compound	case	theory	remark	result
H3PO4 + Si(OH)2(NHSiH3)2 → SiH3(NH2) + Si(OH)2(NHSiH3)(OP(O)(OH)2) in aqueous solution	solutes in molecular (undissociated) form, 1 M in pure water, implicit solvation only	ωB97M-V/C-PCM//B3LYP-D4	checked against only a few measurements	Gibbs free energy of reaction at 25 °C -36.4 kJ/mol
SiF2(GeH3)2 + H2O2 reaction yielding SiF2(GeH3)(OGeH3) + H2O in water	solutes in molecular (undissociated) form, 1 M in pure water, implicit solvation only	LC-ωPBE-D3(BJ)/SMD//B3LYP-D4	checked against only a few measurements	Gibbs free energy of reaction at 25 °C -469.8 kJ/mol
the aqueous reaction HF + GeF(OH)2(SiH3) → GeF2(OH)2 + SiH4	undissociated molecules at 1 mol/L in pure water, no explicit solvent	DLPNO-CCSD(T)/CBS//B3LYP-D4 plus ωB97M-V/SMD solvation	checked against only a few measurements; the continuum hydrates HF too weakly	Gibbs free energy of reaction at 25 °C -29.1 kJ/mol
aqueous-phase reaction between NH2OH and Si(OH)3(OB(OH)2) producing B(OH)2(ONH2) and Si(OH)4	solutes in molecular (undissociated) form, 1 M in pure water, implicit solvation only	LC-ωPBE-D3(BJ)/SMD//B3LYP-D4	checked against only a few measurements	Gibbs free energy of reaction at 25 °C -3.3 kJ/mol
the aqueous reaction H2O + SnH3(GeH3) → GeH3(OH) + SnH4	undissociated molecules at 1 mol/L in pure water, no explicit solvent	DLPNO-CCSD(T)/CBS//B3LYP-D4 plus ωB97M-V/SMD solvation	checked against only a few measurements	Gibbs free energy of reaction at 25 °C 24.6 kJ/mol
Si(OH)(NH2)3 + H2O reaction yielding NH3 + Si(OH)2(NH2)2 in water	solutes in molecular (undissociated) form, 1 M in pure water, implicit solvation only	ωB97M-V/SMD//B3LYP-D4	checked against only a few measurements	Gibbs free energy of reaction at 25 °C -50.6 kJ/mol; reaction electronic energy -40.5 kJ/mol
aqueous-phase reaction of H3PO4 with Ga(OH)2(SbH2)(H2O) to form P(O)(OH)2(OGa(OH)2(H2O)) and SbH3	solutes in molecular (undissociated) form, 1 M in pure water, implicit solvation only	r²SCAN-D4/SMD//B3LYP-D4	checked against only a few measurements	Gibbs free energy of reaction at 25 °C -36.8 kJ/mol
conversion of Sc(OH)2(NHSc(OH)2(H2O))(H2O) into Sc(OH)2(OOH)(H2O) and Sc(OH)2(NH2)(H2O) by reaction with H2O2 in water	solutes in molecular (undissociated) form, 1 M in pure water, implicit solvation only	ωB97M-V/C-PCM//B3LYP-D4	checked against only a few measurements	Gibbs free energy of reaction at 25 °C -60.0 kJ/mol
HCl + Si(OH)(SiH3)3 reaction yielding SiCl(OH)(SiH3)2 + SiH4 in water	solutes in molecular (undissociated) form, 1 M in pure water, implicit solvation only	ωB97M-V/C-PCM//B3LYP-D4	checked against only a few measurements	Gibbs free energy of reaction at 25 °C -104.5 kJ/mol
H2O + GeH(GeH3)(SiH3)2 reaction yielding GeH(OH)(GeH3)(SiH3) + SiH4 in water	solutes in molecular (undissociated) form, 1 M in pure water, implicit solvation only	ωB97M-V/C-PCM//B3LYP-D4	checked against only a few measurements	Gibbs free energy of reaction at 25 °C 4.3 kJ/mol
aqueous-phase reaction of CH3COOH with SiF3(NHSiH3) to form SiF3(OC(O)(CH3)) and SiH3(NH2)	solutes in molecular (undissociated) form, 1 M in pure water, implicit solvation only	ωB97M-V/C-PCM//B3LYP-D4	checked against only a few measurements	Gibbs free energy of reaction at 25 °C 3.9 kJ/mol
transformation of Sn(OH)3(OSi(OH)3) into Sn(OH)3(OP(O)(OH)2) by aqueous H3PO4 with release of Si(OH)4	solutes in molecular (undissociated) form, 1 M in pure water, implicit solvation only	r²SCAN-D4/SMD//B3LYP-D4	checked against only a few measurements	Gibbs free energy of reaction at 25 °C -10.5 kJ/mol
H2O2 + SiF(OH)3 reaction yielding HF + Si(OH)3(OOH) in water	solutes in molecular (undissociated) form, 1 M in pure water, implicit solvation only	r²SCAN-D4/SMD//B3LYP-D4	checked against only a few measurements; the continuum hydrates HF too weakly	Gibbs free energy of reaction at 25 °C 58.0 kJ/mol
HBr + Ga(OH)2(NH2)(H2O) reaction yielding NH3 + GaBr(OH)2(H2O) in water	solutes in molecular (undissociated) form, 1 M in pure water, implicit solvation only	PBE0-D3(BJ)/SMD//B3LYP-D4	checked against only a few measurements	Gibbs free energy of reaction at 25 °C -34.4 kJ/mol
aqueous reaction H3PO4 + Al(OH)2(OAl(OH)2(H2O))(H2O) → P(O)(OH)2(OAl(OH)2(H2O)) + Al(OH)3(H2O)	solutes in molecular (undissociated) form, 1 M in pure water, implicit solvation only	r²SCAN-D4/SMD//B3LYP-D4	checked against only a few measurements	Gibbs free energy of reaction at 25 °C 3.4 kJ/mol
H2O + Si(OH)3(GeH3) reaction yielding Si(OH)4 + GeH4 in water	solutes in molecular (undissociated) form, 1 M in pure water, implicit solvation only	LC-ωPBE-D3(BJ)/SMD//B3LYP-D4	checked against only a few measurements	Gibbs free energy of reaction at 25 °C -103.1 kJ/mol
aqueous reaction HF + H14Si9 (SMILES [SiH2]1[SiH]2[SiH2][SiH]3[SiH2][SiH]1[SiH2][SiH]3[SiH2]2) → H15FSi9 (SMILES F[SiH]1[SiH2][SiH]2[SiH2][SiH]([SiH3])[SiH2][SiH]1[SiH2]2)	solutes in molecular (undissociated) form, 1 M in pure water, implicit solvation only	PBE0-D3(BJ)/SMD//B3LYP-D4	checked against only a few measurements; the continuum hydrates HF too weakly	Gibbs free energy of reaction at 25 °C -48.1 kJ/mol
the aqueous reaction HCl + Si(NH2)3(N(SiH3)2) → SiCl(NH2)3 + SiH3(NHSiH3)	undissociated molecules at 1 mol/L in pure water, no explicit solvent	r²SCAN-D4/SMD//B3LYP-D4	checked against only a few measurements	Gibbs free energy of reaction at 25 °C -48.2 kJ/mol
H2O + Ge(GeH3)(OGeH3)3 reaction yielding GeH4 + Ge(OH)(OGeH3)3 in water	solutes in molecular (undissociated) form, 1 M in pure water, implicit solvation only	r²SCAN-D4/SMD//B3LYP-D4	checked against only a few measurements	Gibbs free energy of reaction at 25 °C -12.7 kJ/mol
the aqueous reaction HF + Si(OH)2(NH2)(N(SiH3)2) → SiF(OH)2(NH2) + SiH3(NHSiH3)	undissociated molecules at 1 mol/L in pure water, no explicit solvent	DLPNO-CCSD(T)/CBS//B3LYP-D4 plus ωB97M-V/SMD solvation	checked against only a few measurements; the continuum hydrates HF too weakly	Gibbs free energy of reaction at 25 °C -78.2 kJ/mol
the aqueous reaction Si(NH2)4 + H2O2 → NH3 + Si(NH2)3(OOH)	undissociated molecules at 1 mol/L in pure water, no explicit solvent	r²SCAN-D4/SMD//B3LYP-D4	checked against only a few measurements	Gibbs free energy of reaction at 25 °C -42.7 kJ/mol
the aqueous reaction HF + Hf(OH)3(NHHf(OH)3) → Hf(OH)3(NH2) + HfF(OH)3	undissociated molecules at 1 mol/L in pure water, no explicit solvent	r²SCAN-D4/SMD//B3LYP-D4	checked against only a few measurements; the continuum hydrates HF too weakly	Gibbs free energy of reaction at 25 °C -116.8 kJ/mol
the aqueous reaction CH3COOH + Mo(O)2(OH)(OMo(O)2(OH)) → Mo(O)2(OH)(OC(O)(CH3)) + Mo(O)2(OH)2	undissociated molecules at 1 mol/L in pure water, no explicit solvent	LC-ωPBE-D3(BJ)/SMD//B3LYP-D4	checked against only a few measurements	Gibbs free energy of reaction at 25 °C 33.6 kJ/mol
H2O + SiH(OH)2(OSiH3) reaction yielding SiH3(OH) + SiH(OH)3 in water	solutes in molecular (undissociated) form, 1 M in pure water, implicit solvation only	DLPNO-CCSD(T)/CBS//B3LYP-D4 plus ωB97M-V/SMD solvation	checked against only a few measurements	Gibbs free energy of reaction at 25 °C 6.7 kJ/mol
the aqueous reaction H2O2 + H16OSi10 (SMILES O[SiH]1[SiH]2[SiH2][SiH]3[SiH2][SiH]([SiH2]2)[SiH2][SiH]1[SiH2]3) → H2O + H16O2Si10 (SMILES O[Si]1(O)[SiH]2[SiH2][SiH]3[SiH2][SiH]([SiH2]2)[SiH2][SiH]1[SiH2]3)	undissociated molecules at 1 mol/L in pure water, no explicit solvent	r²SCAN-D4/SMD//B3LYP-D4	checked against only a few measurements	Gibbs free energy of reaction at 25 °C -428.2 kJ/mol
HF + Ge(OH)3(OGeH3) reaction yielding GeH3(OH) + GeF(OH)3 in water	solutes in molecular (undissociated) form, 1 M in pure water, implicit solvation only	PBE0-D3(BJ)/SMD//B3LYP-D4	checked against only a few measurements; the continuum hydrates HF too weakly	Gibbs free energy of reaction at 25 °C -22.5 kJ/mol
H2O2 + Si(GeH3)3(SiH2OH) reaction yielding H2O + Si(GeH3)3(OSiH2OH) in water	solutes in molecular (undissociated) form, 1 M in pure water, implicit solvation only	ωB97M-V/C-PCM//B3LYP-D4	checked against only a few measurements	Gibbs free energy of reaction at 25 °C -503.8 kJ/mol
S(O)2(OH)(OOH) + GeH2(GeH3)2 reaction yielding H2SO4 + GeH2(GeH3)(OGeH3) in water	solutes in molecular (undissociated) form, 1 M in pure water, implicit solvation only	ωB97M-V/SMD//B3LYP-D4	checked against only a few measurements	Gibbs free energy of reaction at 25 °C -363.7 kJ/mol; reaction electronic energy -366.1 kJ/mol
aqueous reaction HOOCCOOH + Sn(OH)3(OGa(OH)2(H2O)) → Ga(OH)2(OC(O)(C(O)(OH)))(H2O) + Sn(OH)4	solutes in molecular (undissociated) form, 1 M in pure water, implicit solvation only	ωB97M-V/SMD//B3LYP-D4	checked against only a few measurements	Gibbs free energy of reaction at 25 °C -25.9 kJ/mol; reaction electronic energy -14.3 kJ/mol
aqueous-phase reaction between HCl and Hf(NH2)3(NHHf(NH2)3) producing HfCl(NH2)3 and Hf(NH2)4	solutes in molecular (undissociated) form, 1 M in pure water, implicit solvation only	DLPNO-CCSD(T)/CBS//B3LYP-D4 plus ωB97M-V/SMD solvation	checked against only a few measurements	Gibbs free energy of reaction at 25 °C -105.0 kJ/mol
H2O2 + SiH2(GeH3)2 reaction yielding H2O + SiH(OH)(GeH3)2 in water	solutes in molecular (undissociated) form, 1 M in pure water, implicit solvation only	LC-ωPBE-D3(BJ)/SMD//B3LYP-D4	checked against only a few measurements	Gibbs free energy of reaction at 25 °C -402.0 kJ/mol
the aqueous reaction Si(CH3)3(OSi(OH)3) + H2O2 → Si(CH3)3(OOH) + Si(OH)4	undissociated molecules at 1 mol/L in pure water, no explicit solvent	ωB97M-V/C-PCM//B3LYP-D4	checked against only a few measurements	Gibbs free energy of reaction at 25 °C 18.8 kJ/mol